Computed values

- Ca3YSc2Pt6 [C2]: r²SCAN density of states within about 0.4 eV of the Fermi energy 0.467 states/eV per atom, ω_max(Γ) of the simulation cell 231.3 1/cm, mixing enthalpy with respect to Amm2 CaYPt2 and Amm2 CaScPt2 2.811 meV atom⁻¹
- K2CdSnS4 [I-4], at 2 GPa: r²SCAN (remark: without LO-TO splitting) highest Γ-point phonon frequency 368 1/cm
- Cu2VTe2S2 [Cmm2]: PET-MAD-S 1.6 (machine-learned potential) (remark: doubtful: it includes the strain energy of another functional's geometry) mixing enthalpy with respect to P-42m Cu2VS4 and P-42m Cu2VTe4 -32.61 meV atom⁻¹
- InAsO4 (indium arsenate) [Cmmm]: r²SCAN B0 200 GPa